DFT results

monoclinic dimanganese trioxide (C2/c)
functional: DFT (r2SCAN)
magnetic moment per atom: 0.00 μB/atom

hexagonal Mn2VS3 (P6_3/mcm)
functional: DFT (r2SCAN)
magnetic moment per atom: 0.00 μB/atom

tetragonal Lu12Ni2Tl3 (I4/mmm)
functional: DFT (r2SCAN)
enthalpy of formation: -0.28 eV/atom

SiB4N5 (Cm), no spin
functional: DFT (PBE)
enthalpy of formation: -1.10 eV/atom

rhombohedral FeCo2Ir2 (R-3m)
functional: DFT (r2SCAN)
enthalpy of formation: -0.01 eV/atom

orthorhombic MnBrF (Pmn2_1)
functional: r2SCAN+U+rVV10
calculated band gap E_g: 3.33 eV

orthorhombic ZnRhF7 (Imma)
functional: DFT (PBE)
calculated band gap E_g: 0.25 eV

orthorhombic Li2(N3)Br (Ibam)
functional: DFT (PBE)
magnetic moment per atom: 0.00 μB/atom